Calculated properties

Calculations on Mo$_{2}$Co$_{3}$Si$_{4}$ (space group Imm2, No. 44) ((001) biaxial strain, ε$_{∥}$ = +3.6%, ε$_{⊥}$ = 0) with MACE-MPA-0 (machine-learned potential) yield an E(ε) − E(0) of 45.81 meV/atom and an average of the two in-plane principal stresses (tension taken as positive) of 13.55 GPa.
Calculations on Ti$_{5}$Rh (space group C2/m, No. 12) with DFT-PBEsol yield a cell volume per atom of 15.6 A^3/atom.
With PBEsol+DMFT, we obtain for PbCrF4 (space group C2/m) a maximum long-time d-shell magnetic moment in the paramagnetic phase of 3.927 μ_B and a highest instantaneous on-site magnetic moment of the d electrons of 3.956 μ_B.
Calculations on TiAu3 (space group Pmmn) with PET-OMat-S (machine-learned potential) yield an enthalpy of formation of -0.36 eV per atom.